DFT results

r2SCAN+rVV10 predicts that C14H18N3OP [Cmc21] has an O 2p orbital occupancy per atom of 5.0, a band center ε_2p − E_VBM of occupied O states of -3.49 eV, a N 2p orbital occupancy per atom of 3.8 and a band center ε_2p − E_VBM of occupied N states of -5.22 eV.
DFT (r2SCAN) predicts that tetragonal LaNi₂BiAs [P4/nmm, #129] has an As 4p orbital occupancy per atom of 3.6 and an occupied As 4p band centre relative to E_F of -3.94 eV.
r2SCAN+rVV10 predicts that tetragonal CsCaI₂Cl [P4/mmm, #123] has a Cs 5p orbital occupancy per atom of 6.0, a band center ε_5p − E_VBM of occupied Cs states of -7.17 eV, an I 5p orbital occupancy per atom of 5.7, a band center ε_5p − E_VBM of occupied I states of -1.00 eV, a Cl 3p orbital occupancy per atom of 5.8 and a band center ε_3p − E_VBM of occupied Cl states of -1.97 eV.
DFT (r2SCAN) gives tetragonal Gd₅AgS₈ [I4̄, #82] an Ag 4d orbital occupancy per atom of 9.9, a band center ε_4d − E_VBM of occupied Ag states of -2.86 eV, a Gd 5d orbital occupancy per atom of 1.8, a Gd 4f orbital occupancy per atom of 7.1, a band center ε_4f − E_VBM of occupied Gd states of -4.77 eV and a S 3p orbital occupancy per atom of 4.7.
r2SCAN+U gives orthorhombic UOCl₂ [Pbam, #55] a U 6d orbital occupancy per atom of 1.5, a band center ε_6d − E_VBM of occupied U states of -4.12 eV, a U 5f orbital occupancy per atom of 2.7, a band center ε_5f − E_VBM of occupied U states of -1.01 eV, an O 2p orbital occupancy per atom of 4.6 and a band center ε_2p − E_VBM of occupied O states of -3.93 eV.
r2SCAN+rVV10 predicts that monoclinic MnNb₂Te₆ [C2/m, #12] has a Te 5p orbital occupancy per atom of 4.2 and an occupied Te 5p band centre relative to E_F of -2.86 eV.
DFT (r2SCAN) gives Ti2FeCoIr2Ga2 [P-4m2] an Ir 5d orbital occupancy per atom of 8.0, an occupied Ir 5d band centre relative to E_F of -3.73 eV, a Ga 4s orbital occupancy per atom of 1.2, an occupied Ga 4s band centre relative to E_F of -8.06 eV, a Ga 4p orbital occupancy per atom of 2.6 and an occupied Ga 4p band centre relative to E_F of -4.21 eV.
DFT (r2SCAN) predicts that monoclinic La₄Ni₃C₅ [C2/m, #12] has a C 2p orbital occupancy per atom of 3.1 and an occupied C 2p band centre relative to E_F of -4.52 eV.
r2SCAN+U gives monoclinic Pu₂I₅ [C2/c, #15] a Pu 6d orbital occupancy per atom of 1.7, a Pu 5f orbital occupancy per atom of 5.6, an occupied Pu 5f band centre relative to E_F of -1.39 eV, an I 5p orbital occupancy per atom of 5.2 and an occupied I 5p band centre relative to E_F of -3.36 eV.
r2SCAN+rVV10 gives tetragonal Fr₄BiSbCl₁₂ [P4/mmm, #123] a Bi 6s orbital occupancy per atom of 2.0, a band center ε_6s − E_VBM of occupied Bi states of -8.91 eV, a Bi 6p orbital occupancy per atom of 1.9, a Sb 5s orbital occupancy per atom of 0.9, a band center ε_5s − E_VBM of occupied Sb states of -9.73 eV and a Sb 5p orbital occupancy per atom of 2.2.
DFT (r2SCAN) predicts that orthorhombic Y₄GaSi₃ [Pmm2, #25] has a Si 3p orbital occupancy per atom of 3.0 and an occupied Si 3p band centre relative to E_F of -2.90 eV.
DFT (r2SCAN) predicts that cubic Sc₆Zn₂CN [Fm3̄m, #225] has a Sc 3d orbital occupancy per atom of 1.8, an occupied Sc 3d band centre relative to E_F of -1.62 eV, a Zn 3d orbital occupancy per atom of 9.9, an occupied Zn 3d band centre relative to E_F of -6.46 eV, a C 2p orbital occupancy per atom of 3.6 and an occupied C 2p band centre relative to E_F of -2.48 eV.
DFT (r2SCAN) predicts that BaBi2Ta2O9 [Cmc21] has a Ba 5p orbital occupancy per atom of 5.9, a band center ε_5p − E_VBM of occupied Ba states of -9.94 eV, a Bi 6s orbital occupancy per atom of 1.7, a band center ε_6s − E_VBM of occupied Bi states of -7.89 eV, a Bi 6p orbital occupancy per atom of 1.3 and a band center ε_6p − E_VBM of occupied Bi states of -3.13 eV.
DFT (r2SCAN) predicts that hexagonal Co₆RhPt [P6̄m2, #187] has a Co 3d orbital occupancy per atom of 7.7, an occupied Co 3d band centre relative to E_F of -2.68 eV, a Rh 4d orbital occupancy per atom of 8.4, an occupied Rh 4d band centre relative to E_F of -2.84 eV, a Pt 5d orbital occupancy per atom of 9.0 and an occupied Pt 5d band centre relative to E_F of -4.12 eV.
DFT (r2SCAN) predicts that tetragonal SrZnIn₆ [P4/mmm, #123] has a Zn 3d orbital occupancy per atom of 10, an occupied Zn 3d band centre relative to E_F of -7.82 eV, an In 5s orbital occupancy per atom of 1.2, an occupied In 5s band centre relative to E_F of -5.89 eV, an In 5p orbital occupancy per atom of 2.3 and an occupied In 5p band centre relative to E_F of -3.25 eV.
DFT (r2SCAN) gives monoclinic Ga₇BN₈ [Cm, #8] a Ga 4s orbital occupancy per atom of 0.7, a band center ε_4s − E_VBM of occupied Ga states of -7.22 eV, a Ga 4p orbital occupancy per atom of 0.9, a band center ε_4p − E_VBM of occupied Ga states of -3.41 eV, a B 2p orbital occupancy per atom of 1.3 and a band center ε_2p − E_VBM of occupied B states of -4.31 eV.